{"formula": "Sc5S2", "sg": "C2/c", "case": "(110) surface, 11.0 Å film", "xc": "HISS", "remark": "doubtful: it includes the strain energy of another functional's geometry", "γ_surf [J/m2]": 1.38}
{"formula": "Sc6Au5Ag(0 1 0)", "sg": "Cmmm", "case": "slab thickness = 7.2 Å", "xc": "HSE06", "remark": "doubtful: it includes the strain energy of another functional's geometry", "γ_surf [J/m2]": 1.25}
{"formula": "indium phosphate (InPO4)", "sg": "I-4", "case": "(1 0 0)-oriented surface, slab thickness = 5.2 Å", "xc": "PBEsol", "γ_surf [J/m2]": 0.30}
{"formula": "Y2PdAs2(10-10)", "sg": "P6_3mc", "case": "slab thickness = 14.7 Å", "xc": "vdW-DF-cx", "remark": "doubtful: it includes the strain energy of another functional's geometry", "γ_surf [J/m2]": 1.77}